Calculated properties

| crystal | symmetry | system | method | highest single-atom vibrational wavenumber with all other atoms frozen [cm⁻¹] | second-highest vibrational wavenumber from the single-atom partial Hessian (all other atoms frozen) [cm⁻¹] | single-atom vibrational frequency in the softest direction with all other atoms frozen [cm⁻¹] |
|---|---|---|---|---|---|---|
| beta-Ga2O3 | No. 12 | O-site N neighboring O-site N (NO–NO), charge +2, at a 3-fold site of O, Ci symmetry, atom: the other of the defect's two N, with 1 N and 2 Ga as neighbours | r²SCAN | 1128 | 639 | 411 |